First-principles data

PBEsol predicts that Mn₅Cu (space group Cmmm) has a polycrystalline transverse sound velocity of 3.601 km s⁻¹ and a θD from the mean sound velocity of 537.0 K.
PBEsol predicts that YZn₂Ga₂ (space group P4/nmm) has a mean atomic volume of 17.6 Å^3/atom.
mBEEF gives Al3In3N3P2As (space group P1) a DOS near EF (about ±0.4 eV) of 0.030 states/eV per atom.
LDA gives WTiSSe2Te (space group P3m1) a DOS near EF (about ±0.4 eV) of 0.377 states/eV per atom.
r²SCAN gives Zn₃Lu₄Ga (space group P4/mmm) a ΔEf of -0.45 eV/atom.
MACE-MPA-0 (machine-learned potential) predicts that Pd₂AgCu₃ (space group I4/mmm) (I4/mmm atomic arrangement with 67% mixed pairs) has a Hill shear modulus of 28.95 GPa, an aggregate Young's modulus Y (VRH) of 80.81 GPa, a maximum zone-centre vibrational frequency of the computational cell of 209.5 1/cm, a total energy with respect to the P4/mmm-ordered phase of -4.879 meV atom⁻¹, a νH of 0.396 and a longitudinal sound velocity vl (polycrystalline) of 4.099 km s⁻¹.
r²SCAN predicts that In₄P₂AsSb (space group P3m1) has a second-order elastic constant C44 of 22.88 GPa, a νH of 0.297, an empirically estimated Vickers hardness of 4.057 GPa, a longitudinal sound velocity vl (polycrystalline) of 4.229 km s⁻¹, a polycrystalline transverse sound velocity of 2.274 km s⁻¹ and a θD from the mean sound velocity of 247.0 K.
PBEsol gives Tl2CdSiS4 (space group I-42m) a θD from the mean sound velocity of 167.7 K.
GLLB-SC gives LiZnCdGaSe₄ (space group I4̄) a calculated band gap Eg of 2.71 eV.
SCAN0 gives RbZnCrF6 (space group P312) a maximum spin magnetic moment on a single atom of 2.871 μ_B.
rev-vdW-DF2 predicts that carbon disulfide (space group Cmce) (at 1 GPa) has an onset of the high-absorption region (α ≥ 10/μm) of 2.785 eV, a reflectance at 589 nm of 23.63 %, a refractive index at 589 nm of 2.892, an extinction coefficient at 589 nm of 0.000, a refractive index at 193 nm of 1.674 and an extinction coefficient at 193 nm of 0.221.
AK13 predicts that MgAsP (space group C222) (shear strain of +0.75% between the [001] and [010] directions) has a median photon energy hν for optical transitions of 5.085 eV.
SevenNet-0 (machine-learned potential) gives Ni₃AuIn₅Sn₃ (space group Cm) a mean atomic volume of 21.4 Å^3/atom.
rev-vdW-DF2 predicts that Hf₅S₂Se₆Te₂ (space group P3m1) has a mean atomic volume of 25.2 Å^3/atom.
PBEsol predicts that Ba₂SiSSe₃ (space group P2₁/m) (remark: doubtful) has an orientationally averaged effective hole mass (harmonic average) of 0.446 m_e.
SevenNet-l3i5 (machine-learned potential) gives ScNbNi₄Al₂ (space group P6̄m2) a Hill shear modulus of 49.45 GPa, an aggregate Young's modulus Y (VRH) of 134.0 GPa, a second-order elastic constant C11 of 223.0 GPa, a second-order elastic constant C12 of 134.1 GPa, a second-order elastic constant C13 of 106.6 GPa and a second-order elastic constant C33 of 246.7 GPa.